compound & symmetry & case & method & result \\
\hline
rhombohedral CSi5 & R32 & - & r2SCAN & elastic stiffness constant C33 251.2 GPa; elastic stiffness constant C44 63.96 GPa; ν (Hill average) 0.191; empirically estimated Vickers hardness 12.66 GPa; longitudinal sound velocity v_l (polycrystalline) 9.203 km s⁻¹; shear sound speed (polycrystalline) 5.688 km s⁻¹ \\
trigonal Sn3Si5C6Ge2 & P3m1 & (0001) biaxial strain, ε = -0.8% & r2SCAN+rVV10 & a 3.259 angstrom; c 25.63 angstrom; ρ 5.030 g/cc; mean nearest-neighbour (NN) spacing 2.009 angstrom; shortest bond length from Si to its first coordination sphere 1.861 angstrom; perpendicular strain ε_⊥ along the (0001) normal 0.247 % \\
monoclinic Ti2LuMg3N3O3 & C2/m & - & PBEsol & K_0 196 GPa \\
tetragonal intermetallic Ta2Co5NiAl4 & I4/mmm & - & PBEsol & formation energy -0.49 eV/atom \\